Zr4NO [I41md], -3% uniaxial strain along [001] by DFT-PBEsol => strain-induced change in total energy 14.10 meV atom⁻¹, tension-positive uniaxial stress -9.589 GPa
zinc-blende InSb [F-43m], -0.8% biaxial strain in the (110) plane by TPSS => strain-induced change in total energy 1.420 meV atom⁻¹, average in-plane stress (tensile positive) -0.611 GPa
MoPt3Cu2 [P4/mmm], -1% biaxial strain in the (001) plane by DFT-r2SCAN => strain-induced change in total energy 2.528 meV atom⁻¹, average in-plane stress (tensile positive) -3.087 GPa
Hg$_{3}$Zn$_{5}$S$_{5}$Se$_{3}$ [P3m1, trigonal], -1% biaxial strain in the (0001) plane by SOGGA => strain-induced change in total energy 1.588 meV atom⁻¹, average in-plane stress (tensile positive) -1.080 GPa
delafossite copper aluminum oxide [R-3m, rhombohedral], -1% uniaxial strain along [0001] by DFT (LDA) => strain-induced change in total energy 1.841 meV atom⁻¹, tension-positive uniaxial stress -5.879 GPa
K$_{2}$AgCl [Cmcm, orthorhombic], +2.25% shear strain between [001] and [100] by GAM => strain-induced change in total energy 0.536 meV atom⁻¹, tangential stress 0.204 GPa
In3AlSbP2As [Ima2], +2% biaxial strain in the (001) plane by DFT-PBEsol => strain-induced change in total energy 5.118 meV atom⁻¹, average in-plane stress (tensile positive) 1.509 GPa
FeCo5Ga4 [P4/mmm], +1.6% biaxial strain in the (100) plane, other dimensions held by SevenNet-0 (machine-learned potential) => strain-induced change in total energy 6.902 meV atom⁻¹, average in-plane stress (tensile positive) 5.614 GPa